First-principles data

## Si (0001) (space group P63/mmc), hexagonal-diamond structure, 19.0 Å slab, cut between atomic planes 2.37 Å apart, reconstructed in a cell of 3.83 × 6.63 Å, for the outermost Si atom
DFT (r2SCAN) results
remark: may depend on the slab's thickness
Bader effective charge Q: 0.26 e
shortest Si-Si interatomic distance: 2.277 Å

## Al3 Ti1 (101) (space group I4/mmm), D022 structure, 17.4 Å slab, with a stepped cut in a cell of 5.06 × 7.40 Å at 73°, for the Al atom 0.76 Å below the outermost atom
DFT (r2SCAN) results
remark: r2SCAN probably overstates the clean faces' magnetism
Bader effective charge Q: -0.28 e
shortest Al-Al interatomic distance: 2.614 Å
atomic moment μat: 0.00 μ_B

## F1 Li1 (111) (space group Fm-3m), 16.1 Å slab, with a stepped cut in a cell of 5.64 × 5.64 Å at 60°, on one of the slab's two faces, for the F atom 2.20 Å below the outermost atom
DFT (r2SCAN) results
remark: a lower structure may be missing; may depend on the slab's thickness
Bader effective charge Q: -0.91 e
d_min(F-Li): 1.887 Å

## Al1 Co1 (211) (space group Pm-3m), 16.1 Å slab, with a stepped cut in a cell of 4.88 × 7.98 Å, for the outermost Al atom
DFT (r2SCAN) results
Bader effective charge Q: 1.37 e
d_min(Al-Co): 2.424 Å